At the ωB97M-V//PBE0-D3(BJ) level, the gas-phase reaction NbH5 + NH3 → NbH4(NH2) + H2 (remark: not checked against measurements) shows a reaction enthalpy at 298 K of -136.6 kJ/mol, a G(products) − G(reactants) at 298 K and 1 bar of -126 kJ/mol, a G(products) − G(reactants) at 500 K and 1 bar of -121 kJ/mol and a G(products) − G(reactants) at 700 K and 1 bar of -116 kJ/mol.